Simulation summary

r²SCAN predicts that BaPdCuAl (R3m, no. 160) has a resistivity–mean free path product along the worst axis of 40.5 ×10⁻¹⁶ Ω m².
r²SCAN gives CaAg₉Bi₂ (R3̄m, no. 166) a resistivity–mean free path product along the worst axis of 20.8 ×10⁻¹⁶ Ω m².
r²SCAN predicts that Ir₂ZrSn (P6₃/mmc, no. 194) has a resistivity–mean free path product along the worst axis of 18.7 ×10⁻¹⁶ Ω m².
r²SCAN predicts that Ca₄As₂N (I4/mmm, no. 139) has a resistivity–mean free path product along the worst axis of 45.7 ×10⁻¹⁶ Ω m².